First-principles data

According to DFT-PBEsol, neutral Hg on the S site (Hg_S) (site 3 of 3) in HgZn3S3Se [R3m, no. 160] (32-atom cell, μi = μi(pure element)) has an E_f of 2.74 eV.

At the DFT-r2SCAN level, neutral As on the Sb site (As_Sb) in Zr10CrSb4As [C2, no. 5] (32-atom cell, μi = μi(pure element)) shows an E_f of -0.46 eV.

According to DFT-HSE06, neutral Pt on the Ge site (Pt_Ge) (site 2 of 3) in Ba2Pt3CuGe4 [P-4m2, no. 115] (30-atom cell, μi = μi(pure element)) (remark: doubtful: it includes the strain energy of another functional's geometry) has an E_f of 0.86 eV.

According to DFT-HSE06, a neutral Cs monovacancy (V_Cs) (next to 2 As, 4 Ca, 4 Cs and 4 P) in Cs2Ca2PAs [P4mm, no. 99] (48-atom cell, μi = μi(pure element)) (remark: doubtful: it includes the strain energy of another functional's geometry) has an E_f of 2.02 eV.

According to DFT-HSE06, a neutral P monovacancy (V_P) (site 1 of 6) in In3Al4P6As [Cm, no. 8] (42-atom cell, μi = μi(pure element)) (remark: doubtful: it includes the strain energy of another functional's geometry) has an E_f of 3.85 eV.

At the TM level, a neutral As monovacancy (V_As) (site 2 of 2) in Ga3NAs2 [C2221, no. 20] (24-atom cell, μi = μi(pure element)) (remark: doubtful: it includes the strain energy of another functional's geometry) shows an E_f of 2.49 eV.

At the DFT-r2SCAN level, neutral interstitial O (O_i) in Cd3Zn5S2Te6 [Cm, no. 8] (32-atom cell, μi = μi(pure element)) shows an E_f of -0.63 eV.

At the DFT-PBEsol level, a neutral H interstitial in Ga6NAs4Sb [Cm] (36-atom cell, from the pure elements) shows an E_f of -0.35 eV.

At the PET-OMat-S (machine-learned potential) level, a neutral Ni monovacancy (V_Ni) in BaNi2Si [P63/mmc, no. 194] (32-atom cell, μi = μi(pure element)) shows an E_f of 0.88 eV.

According to TM, a neutral In monovacancy (V_In) in HInO2 [P213, no. 198] (64-atom cell, μi = μi(pure element)) (remark: doubtful: it includes the strain energy of another functional's geometry) has an E_f of 7.65 eV.

At the DFT-r2SCAN level, a neutral S monovacancy (V_S) (site 8 of 10) in TiSn3NbS10 [P3m1, no. 156] (45-atom cell, μi = μi(pure element)) (remark: doubtful: it includes the strain energy of another functional's geometry) shows an E_f of 1.95 eV.

At the WC level, neutral interstitial Ag (Ag_i) in 6H-perovskite Ba3LaRu2O9 (30-atom cell, μi = μi(pure element)) (remark: doubtful: it includes the strain energy of another functional's geometry) shows an E_f of 2.71 eV.

At the DFT-PBEsol level, neutral interstitial H (H_i) in TiTa2VSi8 [C2, no. 5] (36-atom cell, μi = μi(pure element)) shows an E_f of 1.15 eV.

At the AM05 level, a neutral Te interstitial in Sc3Sb2Te [P63/mmc] (48-atom cell, from the pure elements) (remark: doubtful: it includes the strain energy of another functional's geometry) shows an E_f of 3.00 eV.

According to DFT-HSE06, a neutral Se monovacancy (V_Se) (next to 1 Pt and 2 Te) in a sheet of PtTeSe4 (36-atom cell, μi = μi(pure element)) has an E_f of 0.04 eV.

According to DFT (LDA), neutral interstitial O (O_i) in NaAg2BiBr6 [R3, no. 146] (30-atom cell, μi = μi(pure element)) (remark: doubtful: it includes the strain energy of another functional's geometry) has an E_f of -0.30 eV.

According to SevenNet-0 (machine-learned potential), a neutral Li self-interstitial (Li_i) in RbLiCl2 [P4/nmm, no. 129] (32-atom cell, μi = μi(pure element)) has an E_f of -0.84 eV.

According to r2SCAN+D3(BJ), a neutral Sn self-interstitial (Sn_i) in TiSn2TaSe8 [C2/m, no. 12] (24-atom cell, μi = μi(pure element)) has an E_f of 0.90 eV.

According to LAK, a neutral Se monovacancy (V_Se) (site 2 of 2) in Zn4SSe3 [I-42m, no. 121] (32-atom cell, μi = μi(pure element)) (remark: doubtful: it includes the strain energy of another functional's geometry) has an E_f of 3.52 eV.

According to DFT-r2SCAN, neutral Sc on the Y site (Sc_Y) in YScRhPt [P4mm, no. 99] (32-atom cell, μi = μi(pure element)) has an E_f of -0.11 eV.

At the DFT-PBEsol level, neutral Ga on the Mg site (Ga_Mg) in MgGaSnN3 [Cc, no. 9] (36-atom cell, μi = μi(pure element)) shows an E_f of 1.59 eV.

According to DFT-HSE06, a neutral Co monovacancy (V_Co) in TaCo2Cu [P4/mmm, no. 123] (32-atom cell, μi = μi(pure element)) (remark: doubtful: it includes the strain energy of another functional's geometry) has an E_f of 1.65 eV.

According to rev-vdW-DF2, a neutral Mo vacancy in MoTiTe4 [P-6m2] (24-atom cell, from the pure elements) has an E_f of 2.95 eV.

At the DFT-r2SCAN level, a neutral Li interstitial in PtInF6 [P-1] (32-atom cell, from the pure elements) (remark: doubtful: it includes the strain energy of another functional's geometry) shows an E_f of -3.75 eV.

At the DFT-PBEsol level, a neutral Sn vacancy (next to 1 As and 5 Sb) in Sn3Sb2As [I4/mmm] (30-atom cell, from the pure elements) shows an E_f of 1.17 eV.

According to r2SCAN-L, a neutral Pd monovacancy (V_Pd) in BaPdGeSi2 [I4mm, no. 107] (45-atom cell, μi = μi(pure element)) (remark: doubtful: it includes the strain energy of another functional's geometry) has an E_f of 2.54 eV.

According to DFT-HSE06, a neutral Si monovacancy (V_Si) (4-fold site) in YNi3Si3 [I4/mmm, no. 139] (28-atom cell, μi = μi(pure element)) (remark: doubtful: it includes the strain energy of another functional's geometry) has an E_f of 2.51 eV.

According to DFT-PBEsol, a neutral O monovacancy (V_O) (site 1 of 4) in SrGa2B2O7 [Cmcm, no. 63] (48-atom cell, μi = μi(pure element)) has an E_f of 5.41 eV.

At the DFT-r2SCAN level, a neutral Se monovacancy (V_Se) (site 3 of 3) in La8Ge3Se5 [R-3m, no. 166] (32-atom cell, μi = μi(pure element)) shows an E_f of 5.13 eV.

At the rVV10 level, a neutral N monovacancy (V_N) in SnN2 [Pa-3, no. 205] (24-atom simulation cell, Sn-rich chemical potentials) (remark: doubtful: it includes the strain energy of another functional's geometry) shows an E_f of 1.33 eV.

At the DFT-r2SCAN level, a neutral Ni monovacancy (V_Ni) (12-fold site) in TiNi3Si4 [Pmc21, no. 26] (32-atom cell, μi = μi(pure element)) shows an E_f of 1.85 eV.

According to DFT-HSE06, a neutral Ti monovacancy (V_Ti) (site 2 of 2) in HfNbTi2O8 [Pmm2, no. 25] (24-atom cell, μi = μi(pure element)) (remark: doubtful: it includes the strain energy of another functional's geometry) has an E_f of 9.31 eV.